First-principles data

wurtzite GaN (P63mc), Ca on Ga's site next to Mn on Ga's site, charge 0, spin 3/2, about Cs symmetry, nucleus: Ga with 4 N at 1.94 to 1.97 Å, 3.14 Å from the atom with the most spin, mean of 2 alike | r²SCAN on HSE06 geometries | quadrupole coupling eQVzz/h of ⁶⁹Ga: 7.51 MHz | net spin on the atom (in its Voronoi cell): 0.006 electrons
cleavage of the Ge–Ge bond in Ge(GeH3)(OH)2-GeH3 (Ge cluster model) by F⁻ in aqueous solution, no extra explicit waters, [etchant] = 1 mol/L, by an associative mechanism | ωB97M-V/SMD//B3LYP-D4 (remark: this method missed its lab check; with so few waters the barrier may be far off; ωB97M-V's barriers for Ge and SiGe are far above those from measured etch rates) | Gibbs energy barrier at 25 °C (largest rise from the reactants or any minimum reached first): 71.8 kJ/mol | log10 of the Eyring rate per bond in s⁻¹ (25 °C, 1 mol/L of etchant): 0.2 | log10 of the second-order Eyring rate constant per bond in L mol⁻¹ s⁻¹ (25 °C, dilute limit): 4.7
SiF3NH2 + NH3 → SiF2(NH2)2 + HF (gas-phase protonolysis) | transition-state theory with Eckart tunneling on r²SCAN-D4//ωB97X-D3(BJ) (remark: the same calculation in ωB97M-V missed its lab check on rates) | log10 of the rate constant in cm³ molecule⁻¹ s⁻¹ (100 °C, high-pressure limit): -25.3 | log10 of the rate constant in cm³ molecule⁻¹ s⁻¹ (200 °C, high-pressure limit): -23.0 | log10 of the rate constant in cm³ molecule⁻¹ s⁻¹ (300 °C, high-pressure limit): -21.4 | log10 of the rate constant in cm³ molecule⁻¹ s⁻¹ (400 °C, high-pressure limit): -20.2
bare MgO(100) surface, one impact of a neutral 15 eV Ar atom, incident along the normal, aimed at a point 0.1 Å from the middle of the widest gap between the top atoms, on a line that passes 1.40 Å from O at the top and 1.45 Å from Mg at the top, slab at 0 K | r²SCAN molecular dynamics (remark: not checked against measurements; the total energy wasn't well conserved; one trajectory, not a mean) | kinetic energy of the reflected Ar: 5.04 eV | share of its energy that the reflected Ar keeps: 33.6 %
amorphous In-Ga-Zn oxide (In:Ga:Zn = 4:1:1), In atom (bonded to 6 O; 3.57 Å from the defect) at an O vacancy holding one H (charge +1; as H on metal; the missing O was bonded to 2 In, 1 Ga and 1 Zn; nearest metals Ga at 1.6 Å, Zn at 2.1 Å, In at 2.4 Å, In at 2.5 Å and Ga at 3.2 Å) | LAK on r²SCAN geometries (remark: such values missed their lab check, which had only other elements; a learned potential made the glass) | quadrupole coupling C_Q of ¹¹⁵In: -161 MHz
amorphous indium-gallium oxide (1:2 In:Ga), O atom (of those within 4 Å) whose 1s level changes most at an O vacancy (charge +2) | r²SCAN with half a core hole (remark: such values missed their lab check; a learned potential made the glass; some sites include a lasting rearrangement of the glass) | shift of the centroid of the O K-edge absorption (relative to the same atom without the defect, mean over the 6 sites where it's bonded to 2 In and 2 Ga): -0.30 eV | shift of the centroid of the O K-edge absorption (relative to the same atom without the defect, mean over the 16 sites where it's bonded to 1 In and 2 Ga): -0.17 eV
β-ZrF4(100) with one added ZrF4 unit, reaction Zr* + 4 F* + 2 HBr(g) → ZrF2Br2(g) + 2 HF(g) at the added Zr atom (originally bonded to 6 F), 1.54 nm² cell | ωB97M-V//r²SCAN+rVV10 (remark: r2SCAN+rVV10 missed its lab check on which materials etch) | overall reaction energy per atom removed: 2.47 eV
amorphous In-Ga-Zn-O (In:Ga:Zn = 2:1:3), O atom (neighbours Zn at 1.88 Å (which has 4 O), Zn at 1.91 Å (4 O), Zn at 1.93 Å (4 O); 2.98 Å from the defect) at an O vacancy (charge 0; the missing O was bonded to 2 In, 1 Ga and 1 Zn; nearest metals In at 2.3 Å, In at 2.4 Å, Zn at 2.5 Å, Ga at 3.0 Å and Zn at 3.2 Å), broadening of 1 eV, energy axis shifted so the ZnO peak matches experiment | LAK with a full core hole on r²SCAN geometries (remark: such values missed their lab check; a learned potential made the glass) | onset of the O K-edge absorption (where the cross-section reaches 0.25 Mb): 531.52 eV | centroid of the O K-edge absorption (over 528 to 548 eV): 538.42 eV | peak energy of the O K-edge absorption (1st of 2 peaks): 534.5 eV | peak energy of the O K-edge absorption (2nd of 2 peaks): 542.9 eV
amorphous indium-gallium oxide (1:5 In:Ga), Ga atom (bonded to 4 O at 1.80 to 1.89 Å), defect-free, melt-quenched sample 8 | LAK on r²SCAN geometries (remark: such values missed their lab check; a learned potential made the glass) | quadrupole coupling C_Q of ⁷¹Ga: -19.3 MHz
gas-phase allyl–chloride exchange CpMo(CO)2(allyl) + BCl3 → CpMo(CO)2Cl + BCl2CH2CHCH2 | ωB97X-D3(BJ) | transition-state entropy at 298 K and 1 bar (relative to the separated reactants, singlet path, step 1 of 2): -187.2 J/(mol K) | zero-point contribution to the transition-state enthalpy (relative to the separated reactants, singlet path, step 1 of 2): 3.0 kJ/mol
palladium substituted for aluminum at the (112)[1-10] symmetrical tilt grain boundary in theta-CuAl2, area per solute atom of 0.83 nm² | RPBE (remark: not checked against measurements; the fracture surfaces are metastable) | Rice-Wang change in the work of separation per solute atom (negative if embrittling) (solute at its most stable site on either fracture surface): -0.17 eV
Si-Si bond cleavage in SiH2(SiH3)-SiH3 (a cluster model of silicon) by F⁻ in aqueous solution, associative pathway, 2 additional explicit waters, etchant concentration 1 mol/L | ωB97M-V/C-PCM//B3LYP-D4 (remark: this method missed its lab check; rough, as its top isn't a saddle) | Gibbs energy barrier at 25 °C (largest rise from the reactants or any minimum reached first): 77.7 kJ/mol | log10 of the Eyring rate per bond in s⁻¹ (25 °C, 1 mol/L of etchant): -0.8
Cl/Ta(110) with 1.1 Cl atoms nm⁻² adsorbed on the originally clean surface, reaction HCl(g) → Cl(surface) + 1/2 H2(g), simulation cell with a 0.92 nm² cross-section parallel to the surface | r²SCAN+rVV10 (remark: this method missed its lab check) | mean reaction energy (from zero up to this coverage): -2.77 eV
non-crystalline SiO2 carrying 4.1 OH per nm² of surface, N atom (in C6H18N3Ta; bonded to 2 C and Ta; one of 3 alike) of the adsorbed product of the step O-H* + O-Ta(NMe2)4* → (O)2Ta(NMe2)3* + HNMe2 (earlier: Ta(NMe2)5 binds at O-H and loses NMe2 as HNMe2), at a coverage of 0.69/nm² | r²SCAN+rVV10 (remark: one small patch, and a learned potential made the glass; the surface is metastable, as it has a lower form; the product may have lower forms) | bond length N-C: 1.46 Å | bond length N-Ta: 1.98 Å | height above the adsorbate-free surface's top heavy atom: 2.1 Å
(-111) surface of β-ZrF4, reaction Zr* + 4 F* + 4 SiBr4(g) → Zr vacancy + ZrBr4(g) + 4 SiFBr3(g) at a top Zr atom (originally bonded to 6 F), simulation cell with a 1.80 nm² cross-section parallel to the surface | rev-vdW-DF2//r²SCAN+rVV10 (remark: r2SCAN+rVV10 missed its lab check on which materials etch) | overall reaction energy per atom removed: 0.95 eV
InN (10-10) surface, otherwise clean, reaction In(CH3)2* → InCH3* + CH3* (decomposition of an adsorbed fragment; the group's CH3 moves to a surface In atom that is three or more bonds from its site, and its In atom bonds to a surface N atom that is two bonds from its site) at two bonded surface atoms (In-H and N-In(CH3)2), cell cross-section 1.61 nm² parallel to the surface | transition-state theory on r²SCAN+rVV10 (remark: this method missed its lab check on barriers; the surface rearranged as it relaxed) | log10 of the rate constant of crossing the barrier in s⁻¹ (from the start of the path, 400 °C): 10.7 | log10 of the rate constant of crossing the barrier in s⁻¹ (from the start of the path, 550 °C): 10.9 | log10 of the rate constant of crossing the barrier in s⁻¹ (from the start of the path, 700 °C): 11.1
layer of atomic F on the Cu(100) surface, θ_F = 10.2 atoms/nm² | BEEF-vdW on rescaled rev-vdW-DF2 geometries (remark: the same calculation in rev-vdW-DF2 missed its lab check on pure metals) | mean adsorption energy per F atom (F taken from gaseous HF minus ½ H2, negative if exothermic): -0.16 eV
Si–Si bond rupture in aqueous medium with NH2O⁻ as the etching species (silicon represented by the cluster SiHF2–SiH3), associative pathway, 3 additional explicit waters, etchant concentration 1 mol/L | ωB97M-V/SMD//B3LYP-D4 (remark: this method missed its lab check) | gas-phase electronic part of the Gibbs energy barrier at 25 °C: 69.8 kJ/mol | continuum solvation part of the Gibbs energy barrier at 25 °C: -30.1 kJ/mol | zero-point part of the Gibbs energy barrier at 25 °C: 2.7 kJ/mol | thermal enthalpy part of the Gibbs energy barrier at 25 °C: -4.0 kJ/mol | entropic (-TΔS) part of the Gibbs energy barrier at 25 °C: 10.4 kJ/mol
Zn4SeS3 (P-43m), As on Zn's site, an ordered alloy | HSE06 (remark: a charge may not be stable) | highest stable charge: 3 e
gallium arsenide, carbon atom occupying an arsenic lattice site next to a gallium antisite on the arsenic site, charge 0, spin 1/2, about Cs symmetry, nucleus: Ga with 3 As at 2.41 to 2.48 Å and 1 Ga at 2.52 Å, 2.52 Å from the atom with the most spin, mean of 2 alike | DD-PBE0 on HSE06 geometries (remark: probably depends on the cell's size) | net spin on the atom (in its Voronoi cell): 0.116 electrons
SiH2I2* dissociation to SiH2I* + I* on the (111) face of Si-terminated C54 TiSi2 carrying 5.9 I per nm², 1.36 nm² of surface per periodic cell | harmonic transition-state theory on r²SCAN+rVV10//rev-vdW-DF2 (remark: the same calculation in rev-vdW-DF2 missed its lab check on clean surfaces' barriers; the layer has a lower arrangement that the search missed; the surface itself rearranges) | log10 of the forward rate constant in s⁻¹ (200 °C): -3.9 | log10 of the forward rate constant in s⁻¹ (300 °C): -1.2 | log10 of the forward rate constant in s⁻¹ (400 °C): 0.8 | log10 of the reaction probability per collision from the gas (300 °C, if the layer doesn't block it): -14.0
clean Ir(111) single-crystal surface, ordered monolayer of the carboxylic acid C13H26O2 (R-COOH → RCOO* + ½ H2, R = dodecyl), Γ = 3.93 molecules nm⁻², 1/cell | rev-vdW-DF2 (remark: this kind of calculation missed its lab check; such tilts were far too large) | tilt of the tails from the surface normal: 48 degrees
amorphous In-Ga-Zn-O (In:Ga:Zn = 3:1:1), O atom (bonded to 3 In; 3.09 Å from the defect) at an O vacancy holding one H (charge -1; as H on metal; the missing O was bonded to 2 In, 1 Ga and 1 Zn; nearest metals Zn at 2.0 Å, Ga at 2.1 Å, In at 2.3 Å, In at 2.5 Å and In at 3.2 Å) | r2SCAN (remark: not checked against measurements; a learned potential made the glass; it may ionize in a larger cell; metals trap two of the electrons, and in HSE06 such forms are almost never as stable as charge +1; without the cell's charged background, about 0.2 eV higher per unit of positive charge; with the core hole its sign may differ) | initial-state O 1s binding-energy shift (relative to its element's mean in the defect-free film): -0.19 eV | initial-state O 1s binding-energy shift (relative to the same atom without the defect): 0.01 eV
hydroxylated α-Al2O3(0001) (15.3 bridging OH/nm²), band of the bend of CH bonded to two C (the 5th highest in wavenumber of 9 such; 2 modes per cell) at the reacting site after the step O-H* + SiPh(OMe)3 → O-SiPh(OMe)2* + MeOH, cell covering 1.4 square nanometres | rev-vdW-DF2 (remark: not checked against measurements; the product may have lower forms) | infrared intensity (per cell, field normal to the surface): 0.7 km/mol